Task: estimate the HSEsol result for Ag3CrH6 (space group No. 12).
Answer: net magnetic moment μ 0.30 Bohr magnetons per atom

Task: estimate the r2SCAN+D4 result for C4H8N10O8 (space group No. 2) (at 2 GPa).
Answer: calculated energy gap 2.78 eV

Task: estimate the HSE06+BSE result for wolframite-type GaTaO4 (+3% biaxial strain in the (001) plane, other dimensions held) (remark: doubtful: the k-points may have missed a band edge, or a crossing of bands).
Answer: E_B of the lowest-lying direct exciton 0.523 eV

Task: estimate the DFT (r2SCAN) result for Li2BeSiTe4 (space group No. 42).
Answer: calculated energy gap 1.11 eV